Q: What does HSE06 hybrid DFT give for the titanium–carbon complex (Ti_{Zr}–C_{O}) in monoclinic ZrO₂ (space group P2₁/c) (charge +1, spin 1/2, on the O site with 3 Zr at a mean 2.09 Å, about C1 symmetry, nucleus: Zr with 7 O at 2.03 to 2.38 Å, 3.16 Å from the atom with the most spin) (remark: hardly checked against measurements for such a metal; this charge is never the stable one; the isotropic part is numerically unsure by about 3 MHz; the isotropic part lacks core polarization)?
A: The ⁹¹Zr hyperfine interaction tensor eigenvalue closest to zero is -7.58 MHz, the intermediate-magnitude principal value of the ⁹¹Zr hyperfine tensor is -8.68 MHz and the largest-magnitude principal value of the ⁹¹Zr hyperfine tensor is -15.4 MHz.